Calculated properties

According to RPA+rSE@PBEsol//r2SCAN+rVV10, InMe3 adsorbed on Si(100)-(2×1), with one Cl on each dimer atom (non-dissociative adsorption, θ = 0.85 nm⁻²) (remark: not checked against measurements; at best metastable, as a reacted form is lower in r2SCAN+rVV10) has an E<sub>ads</sub> (negative for stable adsorption) of -0.41 eV.
At the HSE06 level, a regular Si-Si bond with added 2 F near the interface of SiO2 on Si(001) (model 2) (z = 1.9 Å into Si, with z = 0 at interface 1) (remark: one site in one model) shows a M<sub>tot</sub> (spin) for charge state 0 of 0.00 μ_B.